DFT results

formula  space group  theory  mean spacing of the layers [Å]
Sn2S2SeTe  Cm  rVV10  6.115
monoclinic ZrSnS2Se2  Cm, no. 8  PBE+D3(BJ)  5.895
monoclinic WMoTe4  Cm, no. 8  r2SCAN+D3(BJ)  7.078
monoclinic As2Se3  P21/c  r2SCAN+D3(BJ)  4.998